With r2SCAN meta-GGA, we obtain for Ca3ZrO5 [Pnma, No. 62] a density ρ of 3.69 g/cc, an energy above the convex hull of competing phases of 89 meV atom⁻¹ and a cohesive energy of the solid of 6.25 eV atom⁻¹.
With DFT (PBEsol), we obtain for Hf4VC3As2 [P-3m1, No. 164] (remark: the magnetic order is undecided) a net spin moment of 0.00 Bohr magnetons per atom.
Calculations on Mg2MnSnO6 [P-1] with r2SCAN+U+rVV10 yield a density ρ of 5.07 g/cc and an energy above the convex hull of competing phases of 32 meV atom⁻¹.
With r2SCAN meta-GGA, we obtain for CuZrO3 [Pnma, No. 62] a K0 of 169 GPa.
With r2SCAN+rVV10, we obtain for Na6Cd2O2(O2)3 [R3m, No. 160] a K0 of 70 GPa.
Calculations on ordered Rb3AsTe0.5Se1.5S2 [P21/m, No. 11] with HSE06 hybrid DFT yield a calculated smallest direct gap of 2.58 eV, a density ρ of 3.37 g/cc and an energy above the convex hull of competing phases of 16 meV atom⁻¹.
With r2SCAN+U, we obtain for Mn2VF6 [P42/mnm, No. 136] a calculated band gap Eg of 2.01 eV.
Calculations on Mg5Cd2Fe2S10 [P-3m1, No. 164] with HSE06 hybrid DFT yield a calculated smallest direct gap of 1.33 eV.
With r2SCAN+rVV10, we obtain for Ir3BSb [P1, No. 1] a density ρ of 15.24 g/cc, an energy above the convex hull of competing phases of 102 meV atom⁻¹, a cohesive energy of the solid of 6.52 eV atom⁻¹ and a DOS at EF of 0.43 per eV per atom.
With r2SCAN+U, we obtain for MnMoO4 [I41md, No. 109] a density ρ of 5.50 g/cc, an energy above the convex hull of competing phases of 85 meV atom⁻¹ and a DOS at EF of 0.03 per eV per atom. Experimentally, MnMoO4 (α, C2/m) has a density of 4.05 g/cm³ (297 K, pycnometry).
With r2SCAN+rVV10, we obtain for Bi2NbO5 [P-1, No. 2] an enthalpy of formation of -2.02 eV atom⁻¹.
With HSE06 hybrid DFT, we obtain for Pd3As2S6 [R3, No. 146] a calculated smallest direct gap of 1.93 eV.
With r2SCAN meta-GGA, we obtain for MnFe [Imma] a net spin moment of 0.00 Bohr magnetons per atom.
Calculations on Zn4SnO5 [Pca21, No. 29] with r2SCAN+rVV10 yield an enthalpy of formation of -1.61 eV atom⁻¹.
With HSE06 hybrid DFT, we obtain for V2ReO7 [Pa-3] an enthalpy of formation of -2.14 eV atom⁻¹.
Calculations on a (013)-oriented FeMoF6 surface [Imma, No. 74] with r2SCAN+U (remark: may be polar) yield a surface energy γ of 0.58 J/m².